First-principles data

SrPo4Te3 (P3121) by r2SCAN+rVV10 => net moment 0.00 μB per atom
copper beryllium gallium oxide (CuBe3GaO5) (R3m) by r²SCAN => net moment 0.00 μB per atom